Task: estimate the HSEsol result for AsMnNaO$_{4}$ in I$\bar{4}$ (remark: doubtful).
Answer: hole effective mass m$_{h}$* harmonically averaged over directions 4.402 m_0

Task: estimate the rVV10 result for C7H5As in Pc.
Answer: hole effective mass m$_{h}$* harmonically averaged over directions 1.534 m_0, Hill-averaged shear modulus G$_{H}$ 3.18 GPa, E$_{Hill}$ 8.53 GPa and ν$_{H}$ 0.343

Task: estimate the DFT-r2SCAN result for K$_{2}$O$_{2}$Pd in Cmc2$_{1}$.
Answer: hole effective mass m$_{h}$* harmonically averaged over directions 2.588 m_0 and median optical transition energy 5.896 eV

Task: estimate the DFT-r2SCAN result for Cs$_{2}$NiO$_{6}$Te in P$\bar{3}$m1 (remark: doubtful: two programs disagree under PBEsol).
Answer: hole effective mass m$_{h}$* harmonically averaged over directions 5.325 m_0

Task: estimate the mBEEF result for O$_{6}$Pd$_{2}$SeTe in Cm (+2% [010] uniaxial strain, lateral dimensions fixed).
Answer: hole effective mass m$_{h}$* harmonically averaged over directions 2.391 m_0

Q: What does DFT-r2SCAN give for Lu2CCl2 in R-3m (-1% uniaxial strain along [1-100])?
A: The hole effective mass m$_{h}$* harmonically averaged over directions is 1.023 m_0.

Task: estimate the DFT-PBEsol result for Li3AuTe2 in I4132 (remark: doubtful).
Answer: hole effective mass m$_{h}$* harmonically averaged over directions 0.875 m_0

Task: estimate the rSCAN result for AgBi$_{2}$ClS$_{3}$ in P2$_{1}$/m ((001) biaxial strain, ε$_{∥}$ = +2%, ε$_{⊥}$ = 0) (remark: doubtful).
Answer: hole effective mass m$_{h}$* harmonically averaged over directions 0.709 m_0